Computed values

NaPO3 [R-3c, No. 167], (0001) biaxial strain, ε = +3% | DFT-PBE | calculated smallest direct gap: 3.551 eV
LiCNS [P6_3mc, No. 186] | DFT (LDA) | hole mass (harmonic mean over directions): 1.407 m_e
Mg2GeSiO6 [Cc], +3.6% uniaxial strain along [010] | DFT (r2SCAN) | volume: 11.5 Å³ per atom
K2PtC2 [P-3m1, No. 164], (0001) biaxial strain, ε = -2% | PET-OMat-S+D3(BJ) (machine-learned potential) | volume: 22.6 Å³ per atom